Calculated properties

r²SCAN+rVV10 gives a surface Zn atom (bonded to 3 O; 1.2 Å below the adsorbate-free surface's top heavy atom) beside intact adsorbed SiMe3(NHSiMe3) on clean amorphous InGaZnO4 surface (coverage 0.86 per nm²) (remark: one small patch, and a learned potential made the glass; a bond of the surface opens) a minimum bond distance r_min(Zn–O) of 1.83 Å and a length of the longest zinc–oxygen bond of 2.00 Å.

r²SCAN+rVV10 predicts that a surface Zn atom (bonded to 3 O; 1.5 Å below the adsorbate-free surface's top heavy atom) beside reacted AlMe2Cl (split into C2H6Al (on O) and Cl (on Zn)) on hydroxylated wurtzite ZnO(0001) with a bridging OH density of 5.6 × 10¹⁴ cm⁻² (coverage 0.92 per nm²) (remark: the slab has an unscreened polarization field; other products may be lower) has a minimum bond distance r_min(Zn–O) of 1.92 Å and a length of the longest zinc–oxygen bond of 1.95 Å.